Crystal & System & Method & Remark & Mean length of the stretching bonds [Å] \\
\hline
SiO2 (amorphous, surface OH: 4.1 nm⁻²) & band of the O-H stretch of hydrogen-bonded OH bonded to Si (2 modes per cell) at the reacting site before the step O-H* + O-MoOCl3* → (O)2MoOCl2* + HCl (earlier: MoOCl4 binds at O-H and loses Cl as HCl), cell area 1.5 nm² & DFT (PBEsol) & one small patch, and a learned potential made the glass & 0.987 \\